Calculated properties

hexagonal Sr5Al6 [P-6m2, #187], neutral vacant Sr site (Va_Sr) (16-fold site), 33-atom supercell by WC → mean density of states in a window of roughly ±0.4 eV centred on EF 0.660 states/eV per atom
orthorhombic Mo3NiB3 [Cmcm, #63], Cl atom occupying a B lattice site (Cl_B) (next to 2 B), on 1 of 18 sublattice sites by HSE03 → mean density of states in a window of roughly ±0.4 eV centred on EF 0.350 states/eV per atom
tetragonal Pd5AuIn4 [P4/mmm, #123], Li atom occupying an Au lattice site (Li_Au), on 1 of 4 sublattice sites by DFT (r2SCAN) → mean density of states in a window of roughly ±0.4 eV centred on EF 0.317 states/eV per atom
Nb3Si5C8 [P3m1], Ta substituting for Nb (site 3 of 3), 8.33% Ta by DFT (PBEsol) → mean density of states in a window of roughly ±0.4 eV centred on EF 0.350 states/eV per atom